Simulation summary

crystal; symmetry; functional; states at the Fermi level per eV per atom of its element (Rh 4d); states at the Fermi level per eV per atom of its element (Pt 5d)
Mg6Rh2Pt; P42/mnm; DFT-r2SCAN; 0.60; 0.24